With LDA, we obtain for TiSiC2 in R3m, No. 160 a directionally averaged hole effective mass (harmonic mean) of 1.378 m0.